{"compound": "Ga2AlN3", "space_group": "P3m1", "system": "uniaxially strained by +1.5% along [0001]", "method": "PET-MAD-S 1.6 (machine-learned potential)", "ΔE vs. the undeformed cell [meV per atom]": 2.970, "longitudinal stress in uniaxial tension (+) or compression (−) [GPa]": 5.799}
{"compound": "CsSnF2Br", "space_group": "Cm", "system": "uniaxially strained by +1.5% along [010], zero transverse strain", "method": "PBEsol+D3(BJ)", "ΔE vs. the undeformed cell [meV per atom]": 0.313, "longitudinal stress in uniaxial tension (+) or compression (−) [GPa]": 0.462}
{"compound": "Sr2OI2", "space_group": "Ibam", "system": "(100) in-plane biaxial strain of +2%", "method": "DFT-PBEsol", "ΔE vs. the undeformed cell [meV per atom]": 2.978, "⟨σ∥⟩ (tension positive) [GPa]": 0.768}
{"compound": "RbKAu2SeS", "space_group": "Amm2", "system": "-1% biaxial strain in the (001) plane", "method": "PET-MAD-S 1.6 (machine-learned potential)", "ΔE vs. the undeformed cell [meV per atom]": 0.571, "⟨σ∥⟩ (tension positive) [GPa]": -0.300}
{"compound": "Zn2SnGeN4", "space_group": "I-4", "system": "uniaxially strained by -0.5% along [001]", "method": "DFT-PBEsol", "ΔE vs. the undeformed cell [meV per atom]": 0.122, "longitudinal stress in uniaxial tension (+) or compression (−) [GPa]": -0.631}
{"compound": "Ti3InN", "space_group": "Pm-3m", "system": "(001) in-plane biaxial strain of +2%", "method": "DFT (LDA)", "ΔE vs. the undeformed cell [meV per atom]": 5.306, "⟨σ∥⟩ (tension positive) [GPa]": 3.466}
{"compound": "ordered Cd0.5Zn0.5Se", "space_group": "R3m", "system": "(0001) in-plane biaxial strain of -1%", "method": "DFT-PBEsol", "ΔE vs. the undeformed cell [meV per atom]": 1.833, "⟨σ∥⟩ (tension positive) [GPa]": -1.002}
{"compound": "δ-WN", "space_group": "P-6m2", "system": "(10-10) in-plane biaxial strain of +1%", "method": "SevenNet-0 (machine-learned potential)", "ΔE vs. the undeformed cell [meV per atom]": 3.757, "⟨σ∥⟩ (tension positive) [GPa]": 5.734}
{"compound": "ZnSiN2", "space_group": "R-3m", "system": "uniaxially strained by +2.4% along [0001]", "method": "PET-MAD-S 1.6 (machine-learned potential)", "ΔE vs. the undeformed cell [meV per atom]": 7.540, "longitudinal stress in uniaxial tension (+) or compression (−) [GPa]": 11.84}
{"compound": "PbCdSn2Se4", "space_group": "P2/m", "system": "uniaxially strained by +1.5% along [100]", "method": "PET-MAD-S 1.6 (machine-learned potential)", "ΔE vs. the undeformed cell [meV per atom]": 0.965, "longitudinal stress in uniaxial tension (+) or compression (−) [GPa]": 0.776}
{"compound": "CaY2SnO6", "space_group": "R3", "system": "(10-10) in-plane biaxial strain of +1.5%", "method": "MACE-MPA-0 (machine-learned potential)", "ΔE vs. the undeformed cell [meV per atom]": 3.770, "⟨σ∥⟩ (tension positive) [GPa]": 2.781}
{"compound": "Hf2ZrSSe5", "space_group": "Cm", "system": "(001) in-plane biaxial strain of -2%", "method": "r²SCAN+D3(BJ)", "ΔE vs. the undeformed cell [meV per atom]": 9.560, "⟨σ∥⟩ (tension positive) [GPa]": -3.181}
{"compound": "GaSb", "space_group": "R-3m", "system": "uniaxially strained by -1% along [0001]", "method": "PET-MAD-S 1.6 (machine-learned potential)", "ΔE vs. the undeformed cell [meV per atom]": 0.820, "longitudinal stress in uniaxial tension (+) or compression (−) [GPa]": -0.889}
{"compound": "orthorhombic CsPbBr3", "space_group": "Pnma", "system": "uniaxially strained by +1.6% along [001], zero transverse strain", "method": "DFT (LDA)", "ΔE vs. the undeformed cell [meV per atom]": 0.912, "longitudinal stress in uniaxial tension (+) or compression (−) [GPa]": 0.516}
{"compound": "chalcopyrite MgSiAs2", "space_group": "I-42d", "system": "under +1.8% shear between [001] and [100]", "method": "SCAN", "ΔE vs. the undeformed cell [meV per atom]": 1.123, "τ [GPa]": 0.858}
{"compound": "CaCuTeF", "space_group": "P4/nmm", "system": "(001) in-plane biaxial strain of +0.75%", "method": "PBEsol+SOC", "ΔE vs. the undeformed cell [meV per atom]": 0.599, "⟨σ∥⟩ (tension positive) [GPa]": 0.696}